Calculated properties

formula; symmetry; system; method; remark; result
fluorite-type PtGa2; Fm-3m; +2% biaxial strain in the (110) plane, other dimensions held; DFT-PBE; doubtful; strain energy Es 10.56 meV per atom
rubidium azide; No. 123; +3% biaxial strain in the (100) plane; r2SCAN+D3(BJ); -; "strain energy Es 5.591 meV per atom; average in-plane stress (σxx + σyy)/2 (tensile > 0) 1.733 GPa"
Ga2AlNAs2; No. 119; +2% biaxial strain in the (001) plane, other dimensions held; DFT-PBE; -; "strain energy Es 8.637 meV per atom; average in-plane stress (σxx + σyy)/2 (tensile > 0) 3.542 GPa"
2H-silicon carbide; -; -0.5% biaxial strain in the (10-10) plane; PET-OMat-S+D3(BJ) (machine-learned potential); -; "strain energy Es 0.882 meV per atom; average in-plane stress (σxx + σyy)/2 (tensile > 0) -2.794 GPa"
wurtzite boron phosphide; -; +2% biaxial strain in the (0001) plane, other dimensions held; DFT-PBE; -; "strain energy Es 12.65 meV per atom; average in-plane stress (σxx + σyy)/2 (tensile > 0) 8.400 GPa"
wurtzite gallium nitride; -; +1.5% biaxial strain in the (0001) plane; GFN1-xTB (tight binding); -; "strain energy Es 3.810 meV per atom; average in-plane stress (σxx + σyy)/2 (tensile > 0) 3.059 GPa"
ZnTe; F-43m; +0.5% biaxial strain in the (111) plane; RPBE; -; "strain energy Es 0.400 meV per atom; average in-plane stress (σxx + σyy)/2 (tensile > 0) 0.407 GPa"
wurtzite CdS; P63mc; +1.5% biaxial strain in the (0001) plane; DFT-PBE; -; "strain energy Es 2.289 meV per atom; average in-plane stress (σxx + σyy)/2 (tensile > 0) 1.290 GPa"
InGaN2; No. 115; -2% biaxial strain in the (110) plane; SevenNet-l3i5+D3(BJ) (machine-learned potential); -; "strain energy Es 5.856 meV per atom; average in-plane stress (σxx + σyy)/2 (tensile > 0) -3.539 GPa"
delafossite copper gallium oxide; -; +2.4% uniaxial strain along [0001]; DFT-PBEsol; -; "strain energy Es 7.931 meV per atom; axial stress under uniaxial loading (tensile positive) 9.988 GPa"
cubic boron arsenide; -; +3.6% uniaxial strain along [111]; GFN1-xTB (tight binding); -; "strain energy Es 17.20 meV per atom; axial stress under uniaxial loading (tensile positive) 11.42 GPa"
lithium indium oxide; No. 141; +2% biaxial strain in the (001) plane, other dimensions held; DFT-PBEsol; -; "strain energy Es 7.756 meV per atom; average in-plane stress (σxx + σyy)/2 (tensile > 0) 5.837 GPa"
germanium carbide; No. 166; -1.2% biaxial strain in the (0001) plane; PBE+D3(BJ); -; "strain energy Es 5.101 meV per atom; average in-plane stress (σxx + σyy)/2 (tensile > 0) -5.500 GPa"
zinc blende aluminum antimonide; -; -1.5% biaxial strain in the (110) plane; PBE+D3; -; "strain energy Es 4.670 meV per atom; average in-plane stress (σxx + σyy)/2 (tensile > 0) -1.693 GPa"
ditantalum silicide; No. 140; +1% biaxial strain in the (110) plane; PET-OMAD-S (machine-learned potential); -; "strain energy Es 3.248 meV per atom; average in-plane stress (σxx + σyy)/2 (tensile > 0) 3.229 GPa"
InAlP2; P3m1; -0.8% biaxial strain in the (0001) plane; GFN1-xTB (tight binding); -; "strain energy Es 1.334 meV per atom; average in-plane stress (σxx + σyy)/2 (tensile > 0) -1.133 GPa"